Sc$_{5}$Al$_{2}$N$_{7}$ (space group C2/m, #12) by PET-OMAD-S (machine-learned potential) → bulk modulus 211 GPa
TiAgGa$_{2}$ (space group P4/mmm, #123) by PET-OMat-S (machine-learned potential) → bulk modulus 103 GPa
ZrGe$_{2}$SiO$_{8}$ (space group Cmm2, #35) by rigid-ion Morse (force field) → bulk modulus 283 GPa
InAlP$_{2}$ (space group P$\bar{6}$m2, #187) by RPBE → bulk modulus 60 GPa
NaInF$_{4}$ (space group R$\bar{3}$m, #166) by PET-MAD-S 1.6 (machine-learned potential) → bulk modulus 69 GPa
Cu by r2SCAN+rVV10 → bulk modulus 173 GPa; vs lab value: bulk modulus 139 GPa (99.90% pure)
Ti$_{2}$Pt$_{2}$GeSi (space group Pmn2$_{1}$, #31) by SevenNet-0 (machine-learned potential) → bulk modulus 156 GPa
TiSn$_{2}$SiO$_{8}$ (space group P$\bar{1}$, #2) by GGA-PBEsol → bulk modulus 212 GPa
Cs$_{2}$TaNbO$_{6}$ (space group P4/mmm, #123) by r²SCAN → bulk modulus 188 GPa
TiCu$_{2}$Al (space group P4/mmm, #123) by r²SCAN → bulk modulus 140 GPa
Sn$_{2}$PbSi (space group P2$_{1}$/m, #11) by MACE-MPA-0 (machine-learned potential) → bulk modulus 35 GPa
RhCuAl$_{2}$ (space group P4/mmm, #123) by SevenNet-0 (machine-learned potential) (remark: doubtful: it relaxed to a cell whose proportions differ from the given one's by over 8%) → bulk modulus 164 GPa